{"compound": "1L-YOBr/1L-GeI2", "method": "r²SCAN+rVV10 with HSE06 band edges", "barrier height for electrons going from the bottom layer to the top layer [eV]": 1.43}
{"compound": "Al0.125Ga0.875As0.875P0.125/Al0.5Ga0.5P on GaP(001)", "method": "HSE06 + SOC", "barrier height for electrons going from the first layer to the second layer [eV]": -0.249, "barrier height for holes going from the first layer to the second layer [eV]": 0.872, "calculated energy gap of the first layer [eV]": 1.59, "calculated energy gap of the second layer [eV]": 2.21}
{"compound": "cubic SrCl2(111)/cubic BaSnO3(100) stack", "method": "r²SCAN+rVV10 with HSE06 band edges", "barrier height for holes going from the film to the substrate [eV]": -0.918, "barrier height for electrons going from the substrate to the film [eV]": 3.14}
{"compound": "tetragonal Ba4Sb2O(001)/cubic BaSe(100) interface", "method": "r²SCAN+rVV10", "work of separation per unit area [J m⁻²]": 0.386, "shortest distance across the interface [Å]": 3.43, "interface dipole potential [eV]": 0.0530}